Calculated properties

- amorphous In-Zn oxide (In:Zn = 1:3), Zn atom (bonded to 5 O; 3.37 Å from the defect) at an O vacancy holding one H (charge -1; as H on metal; the missing O was bonded to 3 In and 1 Zn; nearest metals In at 1.6 Å, In at 2.0 Å, Zn at 2.3 Å, In at 2.7 Å and In at 3.6 Å): HSE06 on r2SCAN geometries (remark: such values missed their lab check; a learned potential made the glass; it may ionize in a larger cell; metals trap two of the electrons, and in HSE06 such forms are almost never as stable as charge +1) quadrupole coupling C_Q of ⁶⁷Zn 22.2 MHz